Simulation summary

Calculations on the (10-10) surface of MgCd2Zn3S6 in P31m (17.6 Å film) with LAK (remark: doubtful: it includes the strain energy of another functional's geometry) yield a surface energy of 0.46 J/m².
Calculations on HgZn4S3Te2(010) surface in Cm (6.1 Å film) with PET-OMat-S (machine-learned potential) yield a surface energy of 0.24 J/m².
Calculations on Zr replacing Ta (next to 8 Co and 4 Ru) in Ta2Ru3Co3 in P-4m2 (1 in 8) with hybrid DFT (HSE06) yield a N(E) within ~0.4 eV of EF of 0.641 states/eV per atom.
With DFT (r2SCAN), we obtain for the (001) surface of SrRh2As2 in P21/c (12.6 Å film) a mean nearest-neighbor separation of 2.541 Å, a slab thickness d between the centres of the outermost atoms of 11.63 Å and a shortest interatomic distance d_min of 2.322 Å.